{"compound": "N2H4(ad) on an Ir(211) slab preloaded with 1.6 C5H4Et groups per nm²", "system": "simulation cell of 1.82 nm² in the surface plane", "method": "optB88-vdW//rev-vdW-DF2", "remark": "the same calculation in rev-vdW-DF2 missed its lab check on clean surfaces; the clean surface's cell may differ in width", "ΔE_ads relative to the clean surface (positive = weaker adsorption) [eV]": 0.43}
{"compound": "Os", "space_group": "P63/mmc", "system": "V migration by the vacancy mechanism, on Os's site, paired with a vacancy of Os", "method": "r²SCAN", "Bader charge on V in the most stable configuration [e]": 1.26, "magnetic moment of V in the lowest-energy state [μ_B]": 0, "ΔV_rel (ground state) [Å3]": -5.0, "shortest V-Os distance in the lowest-energy state [Å]": 2.66}
{"compound": "T-phase (P42/nmc) ZrO2 (101) film with 6 layers of metal ions and vacuum on both sides", "system": "Miller indices referred to a 3.6 × 3.6 × 5.2 Å cell, clean surfaces, 2 Sc substituting for Zr and 1 O vacancy per 45 Å² cell, dopants in the central layers", "method": "one-shot HSE06 on r2SCAN+rVV10 orbitals and geometries", "remark": "not checked against measurements; the doped film is only metastable; includes a rearrangement of a face", "Sc solution energy with bixbyite Sc2O3 as source and monoclinic ZrO2 as sink [eV per Sc]": 0.421}
{"compound": "shorted capacitor of wurtzite Al0.67Sc0.33N (0001) on Mo(110) and under Ti-ended TiN(111)", "system": "8 cation planes thick, ordered alloy with zigzag chains of the rarer cation, bcc Mo and rock-salt TiN strained to fit the film, abrupt single-domain model, polarized away from the top interface, at the interface that the polarization points away from", "method": "r2SCAN+rVV10", "remark": "not checked against measurements; the top electrode is strained by up to 5.6%", "interfacial separation (outermost film cations to first electrode plane) [Å]": 2.46, "corrugation of the electrode plane nearest the film [Å]": 0.10, "Bader charge summed over the near half of the electrode, per interface area [e/nm²]": 5.88, "average net charge on the film's outermost nitrogen atoms from Bader analysis [e]": -2.18, "Δz_max of the film's N beyond its outermost cations [Å]": 0.85}